DFT results

With LAK with a full core hole on r2SCAN geometries, we obtain for an O atom (neighbours Ga at 1.82 Å (which has 4 O), In at 2.04 Å (6 O), In at 2.13 Å (5 O)) in a-InGaZnO (In:Ga:Zn = 2:3:1) (defect-free, quenched sample 4, 1 eV broadening, energy scale calibrated to ZnO's measured peak) (remark: such values missed their lab check; a learned potential made the glass) a rising-edge energy at 0.25 Mb in the O K-edge absorption spectrum of 531.91 eV, an O K-edge absorption centroid position in the 528–548 eV window of 538.62 eV, a location of the 1st of 2 maxima in the O K-edge absorption cross-section of 537.0 eV and an O K-edge NEXAFS peak energy (2nd peak out of 2) of 543.1 eV.